First-principles data

With r2SCAN+rVV10, we obtain for Y2Pt2Te5 [No. 148] an energy of formation of -1.02 eV/atom.

Calculations on MnRu2Al3 [P-3m1] with r²SCAN yield an energy of formation of -0.68 eV/atom.

With r2SCAN+rVV10, we obtain for HgCd2BeTe4 [No. 82] an energy of formation of -0.40 eV/atom.

With r²SCAN, we obtain for Mn2AlGe2 [No. 129] an energy of formation of -0.12 eV/atom.

Calculations on SiB2O5 [No. 40] with r2SCAN+rVV10 yield an energy of formation of -2.69 eV/atom.

Calculations on Cu2Zr2O5 [No. 4] (no spin) with r²SCAN yield an energy of formation of -2.60 eV/atom.

With optB86b-vdW, we obtain for CO2 [No. 5] an energy of formation of -1.03 eV/atom.

Calculations on NiScRhO5 [P21/c] with HSE06 yield an energy of formation of -1.74 eV/atom.

With r²SCAN, we obtain for In2HfO5 [No. 14] an energy of formation of -2.52 eV/atom.

Calculations on MgIrAs2Se6 [P21] with r2SCAN+rVV10 yield an energy of formation of -0.44 eV/atom.

With r²SCAN, we obtain for Fe6ZnGa2 [Fmmm] an energy of formation of -0.06 eV/atom.

Calculations on Ni2Cu3 [P4132] with r²SCAN yield an energy of formation of 0.06 eV/atom.